Simulation summary

Task: estimate the DFT-HSE06 result for Sr4Y4Mn2Fe3Zr3O24 (Cc).
Answer: computed band gap 2.38 eV

Task: estimate the DFT-r2SCAN result for Co3Ta (R-3m, no. 166).
Answer: computed band gap 0.00 eV

Task: estimate the AFQMC on the volume (against r2SCAN) result for GaGeO3 (P-31m, no. 162).
Answer: correction by AFQMC to the volume -0.1 %

Q: What does r2SCAN+rVV10 give for NiCuYS4 (P2/m, no. 10)?
A: The net magnetic moment is 0.00 μB/atom.